## Fe5Pt3Ni2 in P4/mmm, -1.5% biaxial strain in the (100) plane
PBEsol results
D(E) averaged from about 0.2 eV below to about 0.2 eV above EF: 0.765 states/eV per atom
spin polarization near the Fermi level: -47.18 %
maximum local spin moment: 2.748 Bohr magnetons
mean in-plane stress σ∥ (positive = tensile): -7.086 GPa

## LaIrSi3 in I4mm
optB88-vdW results
D(E) averaged from about 0.2 eV below to about 0.2 eV above EF: 0.314 states/eV per atom

## AuZn2Sn2 in Ccc2
PBE+D3(BJ) results
D(E) averaged from about 0.2 eV below to about 0.2 eV above EF: 0.394 states/eV per atom

## AgIr in R3̄m, no. 166
PBEsol results
D(E) averaged from about 0.2 eV below to about 0.2 eV above EF: 1.280 states/eV per atom
avg. Fermi velocity vF: 3.386 10⁵ m/s
maximum local spin moment: 0.000 Bohr magnetons

## Cs₄Ge₃S₃ in Fmm2, no. 42, cell parameters taken from Cs₄Si₃S₃
PBEsol results
remark: doubtful
D(E) averaged from about 0.2 eV below to about 0.2 eV above EF: 0.268 states/eV per atom

## BiCuS₂ in P3m1, no. 156
PBEsol results
D(E) averaged from about 0.2 eV below to about 0.2 eV above EF: 0.543 states/eV per atom

## AsCo₂GaLa₂ in Imm2, no. 44
optB88-vdW results
D(E) averaged from about 0.2 eV below to about 0.2 eV above EF: 0.898 states/eV per atom

## PdSn₄ in Ccce, no. 68
SCAN results
remark: doubtful
D(E) averaged from about 0.2 eV below to about 0.2 eV above EF: 0.316 states/eV per atom